Computed values

At the optB88-vdW on rev-vdW-DF2 geometries level, an ordered monolayer of the carboxylic acid C5H10O2 (R-COOH → RCOO* + ½ H2, R = butyl) on bare Cu(100) substrate (grafting density 3.94 molecules/nm², 1 per simulation cell) (remark: not checked against measurements; noisy by about 0.05 eV) shows a WF of the uncoated surface of 4.82 eV.
According to optB88-vdW on rev-vdW-DF2 geometries, an ordered monolayer of the phosphonic acid C6H6F9O3P (R-PO(OH)2 → RPO3H* + ½ H2, R = 1H,1H,2H,2H-perfluorohexyl) on bare Mo(110) substrate (grafting density 3.58 molecules/nm², 1 per simulation cell) (remark: not checked against measurements; noisy by about 0.05 eV) has a WF of the uncoated surface of 4.85 eV.
According to optB88-vdW on rev-vdW-DF2 geometries, an ordered monolayer of the phosphonic acid C10H6F17O3P (R-PO(OH)2 → RPO3H* + ½ H2, R = 1H,1H,2H,2H-perfluorodecyl) on bare W(110) substrate (grafting density 2.83 molecules/nm², 1 per simulation cell) (remark: not checked against measurements; noisy by about 0.05 eV) has a WF of the uncoated surface of 5.08 eV.